DFT results

According to WC, yttrium scandium aluminum nitride (YScAl2N4) in P2/m (remark: doubtful) has an average electron effective mass of 0.35 m₀. According to r²SCAN+rVV10, SrRhGe3 in I4mm has an average volume per atom of 19.9 Å³ per atom.